Computed values

* O2 as a molecular interstitial in an amorphous InGaZnO4 model obtained by cooling at 270 K ps⁻¹, sites beside voids, averaged: HISS (remark: a learned potential made the glass; not checked against measurements, and a related check on crystals missed) correlation energy U including structural relaxation 0.54 eV